- amorphous In-Ga-Zn oxide (In:Ga:Zn = 1:1:4), mean spectrum of 8 random O atoms, defect-free, quenched sample 1, 1 eV broadening, energy scale calibrated to ZnO's measured peak: r²SCAN with a full core hole (remark: not checked against measurements; a learned potential made the glass) peak cross-section of the O K-edge absorption (the only peak) 0.91 Mb
- single Ru vacancy in amorphous Ru37Ta37N26, sample mean, one value per site: r2SCAN (remark: not checked against measurements; a learned potential made the glass; only 2 sites gave a value; sites were chosen for an easy hop of the host's atom) formation energy (against bulk Ru) 1.02 eV
- 3C-SiC (F-43m), Ge on Si's site, neutral, 1e20 defects/cm³: PBEsol (partly with r²SCAN force constants) + T-matrix and Boltzmann transport (remark: the same calculation in r2SCAN missed its lab check; may not be converged in the phonon mesh) lattice thermal conductivity at 200 K 365 W/(m K), lattice thermal conductivity at 400 K 186 W/(m K), lattice thermal conductivity at 600 K 128 W/(m K)
- amorphous InGaZnO4 with 6.9 OH per 100 Å² of surface, reaction HfCl4 → HfCl3* + Cl* at a full inhibitor layer of (dimethylamino)trimethylsilane (bound by SiMe3(NMe2) + H* → SiC3H9* + C2H7N; 3.4 per nm²), less one molecule per cell,, lateral cell area: 1.16 nm²: rev-vdW-DF2//r²SCAN+rVV10 (remark: not checked against measurements; from a constrained structure, not a true saddle; one patch of a glass that a learned potential made; the slab has a lower form; the top may be a constrained point on the way into the layer) transition-state energy (relative to the separated reactants) -0.22 eV, shift of the transition-state energy by the inhibitor (inhibited less uninhibited surface, each at its best site) 1.29 eV
- O-precovered Ru(0001) (0.25 ML, hcp sites, 2×2), C atom (bonded to 3 H and N; C-N 1.41 Å; one of 2 alike) of intact adsorbed SiMe2(NMe2)2, adsorbed at a surface density of 0.99 × 10¹⁴ per cm²: RPBE ΔSCF on r²SCAN+rVV10 geometries (remark: its lab check passed, but had no case like this) core-level C 1s binding energy (from the Fermi level, calibrated to one measured line) 285.16 eV
- zinc blende Si0.5Ge0.5 (F-43m), Vac_Ge-F_i, an ordered alloy, charge -2, spin 1/2, about Cs symmetry, nucleus: Si with 4 Ge at 2.40 to 2.42 Å, 6.27 Å from the atom with the most spin, mean of 2 alike: PBEsol on HSE06 geometries (remark: the isotropic part lacks core polarization) isotropic ²⁹Si hyperfine coupling a -12.1 MHz, axial ²⁹Si hyperfine coupling b (A∥ = a + 2b) -1.75 MHz
- pristine iridium (111) substrate, surface Ir atom (bonded to 9 Ir, and to F of the adsorbate; level with the adsorbate-free surface's top heavy atom; one of 2 alike) beside the adsorbed product of the step WF5* → WF4* + F* (earlier: WF6 dissociates at its bond to F), adsorbed at a surface density of 0.98 × 10¹⁴ per cm²: RPBE ΔSCF on r²SCAN+rVV10 geometries (remark: its lab check passed, but had no case like this; the product may have lower forms) core-level Ir 4f7/2 binding energy (from the Fermi level, calibrated to one measured line) 60.92 eV, core-level Ir 4f7/2 binding-energy shift (relative to the substrate's own line) 0.11 eV
- amorphous Al2O3 with 7.2 OH per 100 Å² of surface, reaction [C6H6N]* + MoCl5 → Cl* + [C6H6N]MoCl4 at a full inhibitor layer of aniline (bound by aniline + OH* → C6H6N* + H2O; 4.5 per nm²), less one molecule per cell,, 1.11 nm² surface unit cell, gas-phase pressure of 10 Pa: transition-state theory on optB88-vdW//r²SCAN+rVV10 (remark: not checked against measurements; from a constrained structure, not a true saddle; one patch of a glass that a learned potential made; the slab has a lower form; with estimated vibrations) Arrhenius activation energy of the reaction from the adsorbed state (400 °C) 0.39 eV, log10 of the rate constant of the reaction from the adsorbed state in s⁻¹ (400 °C) 7.4, log10 of the reaction probability per collision (400 °C) -3.9
- the Ca adatom on Ca-terminated C15 Al2Ca(100), ideal cut, lowest-energy termination: r²SCAN + transition-state theory with r²SCAN vibrations (remark: this method missed its lab check on pure metals' adatoms; uses lower magnetic states in which it wasn't relaxed; this ideal face wouldn't be stable in equilibrium) log10 of the defect's own diffusion coefficient in cm²/s at 300 °C (along the slower of two perpendicular surface axes) -7.6, log10 of the surface mass-transport diffusivity δD in cm³/s at 100 °C (along the slower of two perpendicular surface axes, stoichiometric crystal) -27.2, log10 of the surface mass-transport diffusivity δD in cm³/s at 300 °C (along the slower of two perpendicular surface axes, stoichiometric crystal) -20.9, log10 of the surface mass-transport diffusivity δD in cm³/s at 400 °C (along the slower of two perpendicular surface axes, stoichiometric crystal) -19.2
- an O vacancy near the interface of amorphous Al2O3 on amorphous InGaZnO4, 2.4 Å into the amorphous InGaZnO4 from interface 1, at a site bonded to 2 Ga + 1 Zn, Fermi level at the VBM of amorphous InGaZnO4, against O2 molecules: HISS (remark: one site in one model; a nearby site is lower; a lower state of another sort isn't counted; not converged with the cell's size; a lower structure may be missing; not checked against measurements) formation energy (charge +2) -2.29 eV
- Al2SiO5 on GaN(0001), Al atom (bonded to 3 O at 1.70 to 1.84 Å and 1 N at 1.86 Å; 0.8 Å into the amorphous Al2SiO5 from the interface at the N face (000-1) of GaN) in a stack: PBEsol ΔSCF on HSE06 geometries (remark: atoms' shifts narrowly missed their lab check; one small model of the interface; the frozen core made Al's shifts 12% off in test molecules) core-level Al 2p binding-energy shift (relative to the mean line inside the amorphous Al2SiO5) -0.82 eV, initial-state part of the Al 2p shift (relative to the mean line inside the amorphous Al2SiO5) -0.55 eV, final-state (screening) part of the Al 2p shift (relative to the mean line inside the amorphous Al2SiO5) -0.27 eV
- Nb(CH3)(a) → Nb(a) + CH3(a) on the NbSi2(10-12) surface terminated by Si: harmonic transition-state theory on rev-vdW-DF2 (remark: this method missed its lab check on barriers; the saddle has no imaginary mode on a rigid slab; an earlier saddle may be higher; the saddle is mainly another motion than the bond's breaking) log10 of the forward rate constant in s⁻¹ (200 °C) 5.2, log10 of the forward rate constant in s⁻¹ (300 °C) 6.3, log10 of the forward rate constant in s⁻¹ (400 °C) 7.1